Calculated properties

| compound | space group | method | result |
|---|---|---|---|
| LaGaAl2 | Cmcm | DFT-r2SCAN | La-5d N(EF) per eV per La atom 0.44; La-4f N(EF) per eV per La atom 0.065; Ga-4s N(EF) per eV per Ga atom 0.018; Ga-4p N(EF) per eV per Ga atom 0.16; Al-3p N(EF) per eV per Al atom 0.22 |
| FePdPtAg | P4mm | DFT-r2SCAN | Fe-3d N(EF) per eV per Fe atom 0.70; Pd-4d N(EF) per eV per Pd atom 0.25; Pt-5d N(EF) per eV per Pt atom 0.33; Ag-4d N(EF) per eV per Ag atom 0.061 |
| InCo₄Mn | #216 | DFT-r2SCAN | Mn-3d N(EF) per eV per Mn atom 0.29; Co-3d N(EF) per eV per Co atom 1.05; In-5s N(EF) per eV per In atom 0.056; In-5p N(EF) per eV per In atom 0.26 |
| In₂Pd₄Zr₃ | #164 | DFT-r2SCAN | Zr-4d N(EF) per eV per Zr atom 0.79; Pd-4d N(EF) per eV per Pd atom 0.23; In-5s N(EF) per eV per In atom 0.018; In-5p N(EF) per eV per In atom 0.30 |